DFT results

With PBE+D3(BJ), we obtain for As1 F1 Mo1 (space group R3m) (uniaxially strained by +0.75% along [1-100]) (remark: doubtful) a c lattice constant of 18.01 Å.
Calculations on As1 Nb3 P3 Ta1 (space group Cm) (under biaxial strain of +1% in the (001) plane) with DFT (PBEsol) yield a theoretical energy band gap of 0.00 eV.
Calculations on TiSn3S7Se (space group P3m1) (-4.5% uniaxial strain along [11-20], other dimensions held) with rev-vdW-DF2 yield a tension-positive uniaxial stress of -6.182 GPa.
Calculations on CdSn5O6 (space group Pmm2) (-1.5% biaxial strain in the (001) plane) with DFT-LDA (remark: doubtful) yield a DOS near EF (about ±0.4 eV) of 0.129 states/eV per atom.
With SevenNet-l3i5 (machine-learned potential), we obtain for Ca4 P1 S8 Ta1 (space group C2/m) a formation energy per atom of -1.26 eV atom⁻¹.
With WC, we obtain for Ga1 La1 O4 Sr1 (space group I4mm) an average electron effective mass of 0.71 mₑ.
Calculations on Al1 Ta1 (space group P-6m2) with PET-OMat-S (machine-learned potential) yield a formation energy per atom of -0.17 eV atom⁻¹. Measurements on Al1 Ta1 (phase not stated) find a formation enthalpy of -19.2 kcal/mol, or -0.416 eV/atom (298 K).
Calculations on Ag1 Al2 Be2 Ni1 (space group Pm) (under an applied pressure of 12 GPa) with DFT (PBE) yield a DOS near EF (about ±0.4 eV) of 0.293 states/eV per atom.
With PBE+D3(BJ), we obtain for As1 Cl3 I3 Sb1 (space group P3) a formation energy per atom of -0.70 eV atom⁻¹.
With DFT (PBE), we obtain for C14 Ti2Ni3Si a length of lattice vector a of 4.816 Å and a c lattice constant of 7.530 Å.
With SevenNet-l3i5 (machine-learned potential), we obtain for AuAg2Sn (space group Ama2) (remark: without LO-TO splitting) a highest Γ-point phonon frequency of 127 cm⁻¹.
With DFT (PBEsol), we obtain for fluorite-type Al2Cu (under biaxial strain of -3% in the (001) plane) (remark: doubtful) a direction-averaged in-plane stress σip (positive for tension) of -5.939 GPa.
With r2SCAN meta-GGA, we obtain for cubic CaTiO3 (space group Pm-3m) (at 1.5 GPa) a length of lattice vector a of 3.849 Å, a calculated density of 3.960 g/cc, a nearest-neighbor distance averaged over all atoms of 2.084 Å and a ⟨d⟩ from the Ti site to its 6 NNs of 1.924 Å. In the lab, CaTiO3 (cubic perovskite, Pm-3m) at ambient pressure shows a = 3.85 Å (pseudocubic). In the lab, CaTiO3 (perovskite, Pnma) at ambient pressure shows a density of 4 g/cm³ (approximate).
Calculations on Ge1 N4 O2 Si2 Ti1 (space group P1) (uniaxially strained by -1.2% along [010]) with MACE-MPA-0 (machine-learned potential) yield a ΔE vs. the undeformed cell of 0.901 meV per atom and a tension-positive uniaxial stress of -1.762 GPa.
With DFT (PBEsol), we obtain for Cu2 La1 (space group P6/mmm) (under an applied pressure of 2 GPa) a DOS near EF (about ±0.2 eV) of 0.576 states/eV per atom and a ⟨vF⟩ of 5.442 10⁵ m/s.
Calculations on 2H-CuAlO2 (space group P63/mmc) (under biaxial strain of -2% in the (0001) plane) with rigid-ion Morse (force field) yield a ΔE vs. the undeformed cell of 10.08 meV per atom and a direction-averaged in-plane stress σip (positive for tension) of -8.552 GPa.
With r2SCAN meta-GGA, we obtain for PbSrSn2O6 (space group P4mm) a theoretical min. direct gap of 2.421 eV.
With DFT-LDA, we obtain for Sc2MnS4Cl2 (space group I4/mmm) (+1.5% shear strain between [110] and [001]) (remark: doubtful: the average over energy may be far from the value at the Fermi level itself, and can even change the other way) a spin polarisation of the electronic states near the Fermi level of 86.05 %.
Calculations on Cd1 S1 Se1 Zn1 (space group P3m1) (under biaxial strain of +1% in the (0001) plane) with DFT (PBE) yield an ε⊥ (normal to the (0001) plane) of -0.660 %.
Calculations on B1 Ga1 N1 Sb1 (space group Pmm2) with vdW-DF-C09 yield a DOS near EF (about ±0.2 eV) of 0.265 states/eV per atom.
With DFT (PBE), we obtain for an atomically thin sheet of Mo1 Se2 (in-plane εxx = εyy = +1.5%) an ionization potential of 5.40 eV.
With AM05, we obtain for zinc-blende InP (space group F-43m) (+1% biaxial strain in the (001) plane, other dimensions held) a theoretical energy band gap of 0.29 eV. When unstrained InP (sphalerite, F-43m) is measured, the band gap is 1.35 eV (at Γ).
Calculations on N5 Sc4 Y1 (space group Immm) (+1.5% shear, axes [100] and [010]) with r2SCAN meta-GGA yield a ΔE vs. the undeformed cell of 1.387 meV per atom and a tangential stress of 2.439 GPa.
With SevenNet-l3i5 (machine-learned potential), we obtain for C1 Mo1 Si1 Zr1 (space group R3m) a formation energy per atom of -0.53 eV atom⁻¹.
With SevenNet-l3i5 (machine-learned potential), we obtain for Hf1 N2 Zr1 (space group Cm) a compression modulus of 252 GPa.
Calculations on Bi1 Li6 P1 (space group P-6m2) (under biaxial strain of -0.75% in the (0001) plane) with DFT (PBE) yield a minimum optical phonon frequency ω_min at the Γ point (imaginary modes negative) of 79.78 cm⁻¹.
Calculations on C5 Si4 Sn1 (space group R3m) (under biaxial strain of -1.5% in the (10-10) plane) with PET-MAD-S 1.6 (machine-learned potential) yield a volume of 11.2 Å3/atom.
Calculations on Hf1 O6 Pb2 Ti1 (space group Amm2) with DFT (PBE) yield an average electron effective mass of 0.51 mₑ.
With optB88-vdW, we obtain for Mn6AlGaC2 (space group Fm-3m) (no spin) a DOS near EF (about ±0.2 eV) of 1.856 states/eV per atom.
With r2SCAN meta-GGA, we obtain for Ba1 O6 Pb1 Sr1 Ti1 (space group Pmm2) (under biaxial strain of +1.6% in the (001) plane) a longest Ba–neighbour distance in the first coordination sphere of 3.066 Å and an ε⊥ (normal to the (001) plane) of -1.438 %.
With DFT-LDA, we obtain for HfS2O6 (space group Pa-3) an average electron effective mass of 1.09 mₑ.
Calculations on MnSnN2 (space group C2/m) (+2.4% biaxial strain in the (010) plane, other dimensions held) with MACE-MPA-0 (machine-learned potential) yield a ΔE vs. the undeformed cell of 11.06 meV per atom and a direction-averaged in-plane stress σip (positive for tension) of 6.044 GPa.